Crystal, Symmetry, Functional, εs
orthorhombic SrPbSb₂O₄Cl₂, "Amm2, orthorhombic", DFT (PBEsol), 18.4